monoclinic HfO$_2$, lithium-on-hafnium substitution (LiHf), charge state -1 / r²SCAN / Bader charge on a single O atom at 1.9 Å from the defect centre: -1.27 e / Bader charge on a single O atom at 2.0 Å from the defect centre: -1.33 e / Bader charge on a single O atom at 2.1 Å from the defect centre: -0.71 e / Bader charge on a single O atom at 2.2 Å from the defect centre: -1.33 e / Bader charge on a single O atom at 2.3 Å from the defect centre: -0.75 e / Bader charge on a single O atom at 2.5 Å from the defect centre: -1.32 e
α-quartz SiO2 (P3221), As on Si's site next to Mg on Si's site, charge -1 / r²SCAN / q$_{Bader}$(O) for one atom 3.0 Å from the defect center (higher of 2 distinct values at this distance): -1.38 e / Bader charge on a single Si atom at 3.4 Å from the defect centre: 3.20 e / Bader charge on a single Si atom at 3.5 Å from the defect centre: 3.23 e / Si Bader charge (mean of 2 atoms, 3.9 Å from defect centre): 3.21 e / Bader charge on a single Si atom at 4.1 Å from the defect centre: 3.21 e / Bader charge on a single O atom at 4.4 Å from the defect centre: -1.62 e
α-Al2O3 (R-3c), interstitial H next to interstitial O, charge -1, atom: O with 4 Al at 1.82 to 1.99 Å and 3 O at 2.08 to 2.23 Å, part of the defect / r²SCAN / QTAIM atomic charge of O in the ground state: -1.65 e / Δq$_{Bader}$(O) relative to the pristine bulk: 0.02 e